DFT results

Task: estimate the DFT-r2SCAN result for a (310)-oriented Ni$_{5}$B$_{2}$ surface (space group C2/c, No. 15) (NM calculation).
Answer: surface formation energy 2.54 J/m2

Task: estimate the DFT-r2SCAN result for SnN$_{2}$ (space group Pa$\bar{3}$, No. 205).
Answer: crystal density 7.39 g/cm³, energy above the lowest-energy combination of other phases 360 meV atom⁻¹ and cohesive energy 3.91 eV atom⁻¹

Q: What does r2SCAN+rVV10 give for NbTe$_{5}$ (space group Cmcm, No. 63)?
A: The bulk modulus B is 22 GPa.

Task: estimate the DFT-r2SCAN result for Sc$_{4}$V$_{23}$GaGe$_{24}$ (space group C2, No. 5).
Answer: shear modulus 100 GPa and Young's modulus of elasticity 242 GPa

Task: estimate the B3LYP result for CaZr(AsO$_{4}$)$_{2}$ (space group I$\bar{4}$m2, No. 119).
Answer: calculated smallest valence-to-conduction band separation at the same k-point 5.86 eV, crystal density 4.48 g/cm³ and energy above the lowest-energy combination of other phases 39 meV atom⁻¹

Task: estimate the DFT-r2SCAN result for the (110) surface of Ag3Ge5P6 (space group I-43m).
Answer: surface formation energy 0.96 J/m2

Task: estimate the learned potential, on a structure that it relaxed and DFT didn't result for the (111) surface of Mn3Co20B6 (space group Fm-3m) (slab: large).
Answer: ΔE_F* (MLFF energy and relaxation, not DFT-relaxed) -0.674 eV

Q: What does DFT-r2SCAN give for the (213) surface of AgCd2AlO4 (space group I-42m)?
A: The surface formation energy is 1.09 J/m2.

Q: What does G0W0 from r2SCAN, with the vacuum from r2SCAN give for a (21$\bar{3}$4)-oriented Sm$_{3}$TmO$_{6}$ surface (space group R$\bar{3}$, No. 148) (remark: 4f levels left out)?
A: The G0W0 ionization potential is 6.41 eV and the electron affinity from one-shot GW is 0.30 eV.

Task: estimate the r2SCAN+rVV10 result for the (012) surface of SiC6As2H18Cl4 (space group P21/c).
Answer: surface formation energy 0.13 J/m2

Q: What does DFT-r2SCAN give for the (041) surface of ScNiZn (space group Cmcm) (no spin)?
A: The surface formation energy is 1.65 J/m2.

Q: What does DFT-r2SCAN give for a (10$\bar{1}$)-oriented Tb$_{3}$Dy$_{2}$S$_{6}$ surface (space group C2/m, No. 12) (remark: on (10−1), next to Tb)?
A: The dissociation barrier of adsorbed NH$_{3}$ (r2SCAN) is 1.93 eV, the E$_{a}$(NH$_{3}$(g) dissociative adsorption, r2SCAN) is 0.95 eV, the final-state energy for NH$_{3}$ dissociation onto adjacent sites (r2SCAN) is -0.40 eV and the TS energy for NH$_{3}$ bond scission calculated with the r2SCAN meta-GGA is 0.946 eV.

Q: What does DFT-r2SCAN give for ScZr$_{4}$N$_{4}$ (space group I4/m, No. 87)?
A: The shear modulus is 128 GPa and the Young's modulus of elasticity is 318 GPa.

Q: What does DFT-r2SCAN give for a (001)-oriented BaAg$_{2}$GeTe$_{4}$ surface (space group I$\bar{4}$2m, No. 121)?
A: The surface formation energy is 0.24 J/m2.

Q: What does r2SCAN+rVV10 give for Mn$_{7}$GeN$_{2}$ (space group Fm$\bar{3}$m, No. 225)?
A: The formation enthalpy is -0.35 eV atom⁻¹.

Q: What does DFT-r2SCAN give for TiNi$_{4}$P$_{2}$ (space group P4$_{2}$/mnm, No. 136)?
A: The elongation ratio of the Wulff shape is 1, the Wulff shape flatness is 1.06, the weighted surface energy of the Wulff shape is 1.874 J/m2, the nanoparticle formation energy (size 5 nm) is -0.554 eV atom⁻¹ and the sphericity of the equilibrium crystal shape is 0.95.

Task: estimate the r2SCAN+D4 result for Yb$_{2}$Te$_{5}$O$_{13}$ (space group P$\bar{1}$, No. 2) (remark: the magnetic order is undecided).
Answer: max. atomic moment 0.94 μ_B and saturation magnetization 0.08 T

Q: What does DFT-r2SCAN give for NaSr2Pd (space group C2/m)?
A: The bulk modulus B is 15 GPa.

Q: What does DFT-r2SCAN give for Rh$_{17}$S$_{15}$ (space group Pm$\bar{3}$m, No. 221)?
A: The shear modulus is 78 GPa and the Young's modulus of elasticity is 202 GPa.

Q: What does DFT-r2SCAN give for La$_{7}$LuInAl$_{7}$O$_{24}$ (space group P1, No. 1)?
A: The average volume per atom is 11.2 A^3/atom.

Q: What does DFT-r2SCAN give for Mo₃RbSe₃ (space group P6₃/m)?
A: The bulk modulus B is 33 GPa.

Q: What does DFT-r2SCAN give for Ga7Al24WN32 (space group P1)?
A: The average volume per atom is 10.7 A^3/atom.

Task: estimate the r2SCAN+rVV10 result for the He interstitial in BiIn$_{3}$Te$_{4}$ (space group I4/mmm, No. 139).
Answer: binding energy of an extra helium atom to the host lattice -0.79 eV, relaxation volume of one He interstitial 10.5 Å^3 and change in total magnetization of the cell upon insertion of one He atom 0.00 μ_B

Q: What does r2SCANh give for Sr$_{8}$Pt$_{7}$HfTe$_{8}$O$_{48}$ (space group P312, No. 149)?
A: The calculated fundamental gap including spin–orbit effects is 3.61 eV, the crystal density is 6.57 g/cm³ and the energy above the lowest-energy combination of other phases is 0 meV atom⁻¹.